DFT results

AuSb2Se (space group Pmmm) by r2SCAN meta-GGA -> width of the hyperbolic region 0.00 eV, ⟨ε$_{2}$^inter⟩ (800–2500 nm) 48
ScAu3 (space group Pmmn) by r2SCAN meta-GGA -> width of the hyperbolic region 0.00 eV, ⟨ε$_{2}$^inter⟩ (800–2500 nm) 31
CaCd2 (space group P63/mmc) by r2SCAN meta-GGA -> width of the hyperbolic region 0.00 eV, ⟨ε$_{2}$^inter⟩ (800–2500 nm) 40
CaGe$_{2}$PdPt (space group P4/nmm) by r2SCAN meta-GGA -> width of the hyperbolic region 0.00 eV, ⟨ε$_{2}$^inter⟩ (800–2500 nm) 41
CCuZr$_{3}$ (space group Cmcm) by r2SCAN meta-GGA -> width of the hyperbolic region 0.00 eV, ⟨ε$_{2}$^inter⟩ (800–2500 nm) 36
Au$_{2}$BaCa (space group P6$_{3}$/mmc) by r2SCAN meta-GGA -> width of the hyperbolic region 0.00 eV, ⟨ε$_{2}$^inter⟩ (800–2500 nm) 27
RbAu2Tl2 (space group C2/m) by r2SCAN meta-GGA -> width of the hyperbolic region 0.00 eV, ⟨ε$_{2}$^inter⟩ (800–2500 nm) 26
Co$_{5}$Zn (space group P$\bar{6}$2m) by r2SCAN meta-GGA -> width of the hyperbolic region 0.00 eV, ⟨ε$_{2}$^inter⟩ (800–2500 nm) 45
Tm-Pd-Ga compound TmPdGa2 (space group Cmcm) by r2SCAN meta-GGA -> width of the hyperbolic region 0.00 eV, ⟨ε$_{2}$^inter⟩ (800–2500 nm) 28
AlAu$_{4}$MgZn$_{2}$ (space group R$\bar{3}$m) by r2SCAN meta-GGA -> width of the hyperbolic region 0.00 eV, ⟨ε$_{2}$^inter⟩ (800–2500 nm) 24
Pt$_{5}$Sc$_{4}$Zn (space group P4/mmm) by r2SCAN meta-GGA -> width of the hyperbolic region 0.00 eV, ⟨ε$_{2}$^inter⟩ (800–2500 nm) 23
Ag$_{4}$MgSrZn$_{2}$ (space group R$\bar{3}$m) by r2SCAN meta-GGA -> width of the hyperbolic region 0.00 eV, ⟨ε$_{2}$^inter⟩ (800–2500 nm) 25